2H-niobium diselenide (P6_3/mmc); DFT (PBEsol) (remark: doubtful: it includes the strain energy of another functional's geometry); enthalpy of formation: -0.9 eV per atom